Calculated properties

According to r2SCAN, CaLaNi6Pd2B2 (P6/mmm, no. 191) has an average volume of calcium atoms by Bader partitioning of 11.9 Å^3, an average volume of lanthanum atoms by Bader partitioning of 20.0 Å^3, an average volume of nickel atoms by Bader partitioning of 13.0 Å^3, an average volume of palladium atoms by Bader partitioning of 17.4 Å^3 and an average volume of boron atoms by Bader partitioning of 7.9 Å^3.
According to r2SCAN, La6CoRhPt2 (R3, no. 146) has an average volume of lanthanum atoms by Bader partitioning of 28.6 Å^3, an average volume of cobalt atoms by Bader partitioning of 26.7 Å^3, an average volume of rhodium atoms by Bader partitioning of 31.9 Å^3 and an average volume of platinum atoms by Bader partitioning of 34.2 Å^3.
According to r2SCAN+U, Sr5Ti4MoO15 (Cmmm, no. 65) has an average volume of strontium atoms by Bader partitioning of 15.7 Å^3, an average volume of titanium atoms by Bader partitioning of 6.6 Å^3, an average volume of molybdenum atoms by Bader partitioning of 9.8 Å^3 and an average volume of oxygen atoms by Bader partitioning of 12.6 Å^3.
At the r2SCAN level, PdCuZn6 (R-3m) shows an average volume of palladium atoms by Bader partitioning of 17.5 Å^3, an average volume of copper atoms by Bader partitioning of 13.6 Å^3 and an average volume of zinc atoms by Bader partitioning of 12.9 Å^3.
According to r2SCAN+U+rVV10, Cu5MnBr12 (C2/m, no. 12) has an average volume of copper atoms by Bader partitioning of 12.1 Å^3, an average volume of manganese atoms by Bader partitioning of 12.1 Å^3 and an average volume of bromine atoms by Bader partitioning of 31.7 Å^3.
According to r2SCAN, Mg2In3Ga (Pmm2, no. 25) has an average volume of magnesium atoms by Bader partitioning of 8.1 Å^3, an average volume of indium atoms by Bader partitioning of 31.4 Å^3 and an average volume of gallium atoms by Bader partitioning of 27.5 Å^3.
At the r2SCAN level, K2URuO6 (Fm-3m, no. 225) shows an average volume of potassium atoms by Bader partitioning of 16.3 Å^3, an average volume of uranium atoms by Bader partitioning of 14.1 Å^3, an average volume of ruthenium atoms by Bader partitioning of 10.6 Å^3 and an average volume of oxygen atoms by Bader partitioning of 13.0 Å^3.
According to r2SCAN+rVV10, Ti3TaS8 (R-3m, no. 166) has an average volume of titanium atoms by Bader partitioning of 8.7 Å^3, an average volume of tantalum atoms by Bader partitioning of 11.8 Å^3 and an average volume of sulfur atoms by Bader partitioning of 25.0 Å^3.
According to r2SCAN, Tl2SrSnO6 (R3, no. 146) has an average volume of thallium atoms by Bader partitioning of 16.9 Å^3, an average volume of strontium atoms by Bader partitioning of 16.4 Å^3, an average volume of tin atoms by Bader partitioning of 10.5 Å^3 and an average volume of oxygen atoms by Bader partitioning of 14.2 Å^3.
At the r2SCAN level, SrCaSi2 (Pmc2_1, no. 26) shows an average volume of strontium atoms by Bader partitioning of 20.6 Å^3, an average volume of calcium atoms by Bader partitioning of 16.0 Å^3 and an average volume of silicon atoms by Bader partitioning of 33.1 Å^3.
According to r2SCAN, Ra3In2UO9 (P-3m1, no. 164) has an average volume of radium atoms by Bader partitioning of 25.8 Å^3, an average volume of indium atoms by Bader partitioning of 11.5 Å^3, an average volume of uranium atoms by Bader partitioning of 13.7 Å^3 and an average volume of oxygen atoms by Bader partitioning of 13.9 Å^3.
At the r2SCAN level, Sc4GeC2Bi (P-6m2, no. 187) shows an average volume of scandium atoms by Bader partitioning of 10.7 Å^3, an average volume of germanium atoms by Bader partitioning of 28.8 Å^3, an average volume of carbon atoms by Bader partitioning of 18.4 Å^3 and an average volume of bismuth atoms by Bader partitioning of 33.5 Å^3.